[vdW-DF-cx] MgY2F8 (space group C2/m) (remark: doubtful: it includes the strain energy of another functional's geometry): energy of formation = -4.13 eV per atom
[DFT (LDA)] Al4Au8Ca3Sr (space group Imm2) (remark: doubtful: it includes the strain energy of another functional's geometry): energy of formation = -0.67 eV per atom
[r²SCAN+rVV10] TiTe (space group Pnma), (001) surface, 10.0 Å film: density of states within about 0.2 eV of the Fermi level = 0.657 states/eV per atom
[HSEsol] IrNZr3 (space group Cmcm): density of states within about 0.4 eV of the Fermi level = 0.401 states/eV per atom